* bare GaAs(110), F atom (in F5W; bonded to W; F-W 1.89 Å; one of 4 alike) of the adsorbed product of the step WF6 → WF5* + F*, coverage 0.74 per nm²: HSE06 ΔSCF on r2SCAN+rVV10 geometries (remark: not checked against measurements; the product may have lower forms; less sure, as electrons probably drifted into a level that the hole pulls down) EB(F 1s) − EB(F 1s, F bonded to W in WF6 gas) -3.25 eV
* bare wurtzite ZnO(10-10), F atom (bonded to Mo; F-Mo 1.85 Å) of intact adsorbed MoF6, coverage 0.75 per nm²: PBEsol ΔSCF on r2SCAN+rVV10 geometries (remark: its lab check passed, but had no case like this; at best metastable, as a reacted form is lower; a bond of the surface opens; less sure, as electrons probably drifted into a level that the hole pulls down) EB(F 1s) (adsorbate-free surface E_vac = 0, calibrated to one experimental line) 689.47 eV